Calculations on Mg4CeNdSi4 (space group I4/mmm) with SevenNet-0 (machine-learned potential) yield a bulk modulus B_0 of 79 GPa.
Calculations on a substitutional magnesium impurity at the copper site in KCuH2 (space group C2/m) (1 out of 8) with DFT-PBEsol yield a unit cell dimension a of 11.31 Å, a b lattice parameter of 4.694 Å, a c lattice constant of 5.670 Å, a mean dopant-site bond length (CN = 4) of 1.938 Å and a relative change in mean atomic volume of 5.469 %.
Calculations on La4YSe5 (space group I4/mmm) with DFT-PBEsol yield a c33 of 198.6 GPa, a c44 of 16.41 GPa, a Voigt-Reuss-Hill Poisson ratio ν_VRH of 0.304, a speed of sound (longitudinal, polycrystalline) of 4.397 km s⁻¹, a shear sound speed (polycrystalline) of 2.331 km s⁻¹ and a Debye temperature (elastic) of 260.3 K.
With HSE06+BSE, we obtain for RaCaScSbO6 (space group F-43m) an index of refraction at 589 nm (excitons included) of 2.108.
With DFT-HSE06, we obtain for a (100)-oriented surface of BaCoNiP2 (space group I-4m2) (3.8 Å thick) a calculated band gap E_g of 0.00 eV.
Calculations on Fe substituting for Cu in NbIr2Cu (space group I4/mmm) (20% Fe) with DFT (LDA) yield a mean density of states in a window of roughly ±0.4 eV centred on E_F of 0.719 states/eV per atom, a spin polarization around the Fermi energy of -6.97 %, a total magnetization of the cell of 2.28 Bohr magnetons and a maximum spin magnetic moment on a single atom of 2.018 Bohr magnetons.
With DFT-HSE06, we obtain for ordered BaZn2Si0.5Ge1.5O7 (space group Pm) (remark: doubtful: it includes the strain energy of another functional's geometry) a ΔH_mix relative to BaZn2Si2O7 (Cmcm) and BaZn2Ge2O7 (Cmcm) of 1.156 meV/atom.
With DFT-HSE06, we obtain for the (100) surface of Sc6CN2 (space group C2/m) (20.6 Å film) (remark: doubtful: it includes the strain energy of another functional's geometry) a surface energy γ of 1.26 J m⁻².
With LDA+U, we obtain for a (001)-oriented surface of FeNb2O6 (space group C2/m) (11.9 Å thick) a maximum spin magnetic moment on a single atom of 3.686 Bohr magnetons.
Calculations on the (0001) surface of MoGe2 (space group P6222) (11.2 Å film) with MS0 (remark: doubtful: it includes the strain energy of another functional's geometry) yield a surface energy γ of 1.62 J m⁻².
Calculations on Mg3LaY2Zn6In3 (space group C2) with vdW-DF-cx (remark: doubtful: it includes the strain energy of another functional's geometry) yield a ΔH_mix relative to MgLaZn2In (F222) and MgYZn2In (F222) of 1.755 meV/atom.
Calculations on a (010)-oriented surface of Zr2CoGa (space group P21/m) (7.5 Å thick) with DFT-r2SCAN yield a surface energy γ of 1.88 J m⁻².